Task: estimate the r2SCAN result for a dilute Ir solute in CsCl-type RuSi (space group Pm-3m) (remark: it replaces Ru).
Answer: heat of solution at saturation 0.75 eV and change of volume 1.8 Å³ per solute atom